First-principles data

At the r²SCAN+rVV10 with HSE06 band edges level, a magnesium sulfide (100) [Fm-3m]/magnesium scandium sulfide (100) [Fd-3m] junction, fit 2 shows a ΔEv (MgS relative to MgSc2S4) of 0.724 eV and a ΔEc (MgS relative to MgSc2S4) of 1.95 eV.

According to r²SCAN+rVV10 with HSE06 band edges, a zinc cyanamide (110) [I-42d]/Gd3NbO7(111) [Cmcm] junction (remark: 4f levels left out) has a ΔEv (ZnCN2 relative to Gd3NbO7) of 0.522 eV and a ΔEc (ZnCN2 relative to Gd3NbO7) of 1.18 eV.

According to r²SCAN+rVV10 with HSE06 band edges, a TcP3(100) [Pnma]/molybdenum ditelluride (0001) [P6_3/mmc] junction has a ΔEv (TcP3 relative to MoTe2) of -0.0194 eV and a ΔEc (TcP3 relative to MoTe2) of -0.278 eV.

According to r²SCAN+rVV10 with HSE06 band edges, F-43m CdTe(110) on P21/c SrNb2O6(010) has a ΔEv (CdTe relative to SrNb2O6) of 2.89 eV and a ΔEc (CdTe relative to SrNb2O6) of -0.329 eV.

At the r²SCAN+rVV10 with HSE06 band edges level, a CaSnF6(01-12) [R-3]/potassium antimonide (0001) [P6_3/mmc] junction shows a ΔEv (CaSnF6 relative to K3Sb) of -7.50 eV and a ΔEc (CaSnF6 relative to K3Sb) of -0.397 eV.

At the r²SCAN+rVV10 with HSE06 band edges level, a CaAgP(0001) [P-62m]/strontium zinc oxide (001) [Pnma] junction, fit 3 shows a ΔEv (CaAgP relative to SrZnO2) of 4.10 eV and a ΔEc (CaAgP relative to SrZnO2) of 0.390 eV.

At the r²SCAN+rVV10 with HSE06 band edges level, an iridium triarsenide (110) [Im-3]/copper(I) iodide (110) [F-43m] junction shows a ΔEv (IrAs3 relative to CuI) of 0.962 eV and a ΔEc (IrAs3 relative to CuI) of -0.865 eV.

At the r²SCAN+rVV10 with HSE06 band edges level, a silicon carbide (110) [F-43m]/barium hexafluorotitanate (11-20) [R-3m] junction shows a ΔEv (SiC relative to BaTiF6) of 5.72 eV and a ΔEc (SiC relative to BaTiF6) of 1.31 eV.

According to r²SCAN+rVV10 with HSE06 band edges, an antimony selenide (100) [Pnma]/copper indium sulfide (110) [I-42d] junction has a ΔEv (Sb2Se3 relative to CuInS2) of -0.378 eV and a ΔEc (Sb2Se3 relative to CuInS2) of -0.225 eV.

According to r²SCAN+rVV10 with HSE06 band edges, an AgLaOS(102) [P4/nmm]/copper(I) sulfide (101) [P4_32_12] junction has a ΔEv (AgLaOS relative to Cu2S) of -0.0959 eV and a ΔEc (AgLaOS relative to Cu2S) of 0.981 eV.

At the r²SCAN+rVV10 with HSE06 band edges level, a calcium telluride (100) [Fm-3m]/indium tantalate (010) [P2/c] junction shows a ΔEv (CaTe relative to InTaO4) of 3.43 eV and a ΔEc (CaTe relative to InTaO4) of 0.0923 eV.

According to r²SCAN+rVV10 with HSE06 band edges, Fm-3m K2PdCl6(111) on Pnnm InS(101) has a ΔEv (K2PdCl6 relative to InS) of -1.66 eV and a ΔEc (K2PdCl6 relative to InS) of -1.41 eV.